Simulation summary

We ran binary-encounter-Bethe (BEB) theory on Hartree-Fock orbitals with an ωB97M-V threshold on gaseous C7F8 (name: octafluorotoluene) and found that its peak total electron-impact ionization cross section is 16.5 Å².

When an O atom (bonded to 1 In and 2 Ga at 1.83 to 2.11 Å) in low-density amorphous InGaZnO4 (4.75 g/cm³) (melt-quench model no. 7, without defects) is calculated with r2SCAN with semicore states (remark: such values missed their lab check; a learned potential made the glass), the quadrupole coupling C_Q of ¹⁷O is 5.81 MHz.

We ran one-shot HSE06 on r2SCAN+rVV10 orbitals and geometries on a free-standing (010) film of 2 cation layers cut from polar orthorhombic (Pca21) Hf0.5Zr0.5O2 (polar axis c, Hf and Zr in alternate planes, with 2 H2O taken up on each face per 27 Å² cell) (remark: not checked against measurements) and found that its energy relative to the bulk monoclinic (P21/c) phase and free H2O at 0 K is 48.4 meV per cation and its energy of the crystal that it was cut from relative to the bulk monoclinic (P21/c) phase is 66.1 meV per cation.

When RuO4 adsorbed on a full inhibitor layer of acetic acid (bound by AcOH + NH2* → C2H3O2* + NH3; 4.3 per nm²), less one molecule per cell, on a-Si3N4 with 4.3 NH2/nm² and 4.3 NH/nm² (slab cell with a surface area of 1.16 nm²) is calculated with transition-state theory on HSE06-D3(BJ)//r2SCAN+rVV10 (remark: not checked against measurements; one patch of a glass that a learned potential made; the slab has a lower form; with estimated vibrations), the Arrhenius activation energy of molecular desorption (250 °C) is 0.51 eV, the log10 of the rate constant of molecular desorption in s⁻¹ (150 °C) is 9.2, the log10 of the rate constant of molecular desorption in s⁻¹ (250 °C) is 10.4 and the log10 of the rate constant of molecular desorption in s⁻¹ (350 °C) is 11.2.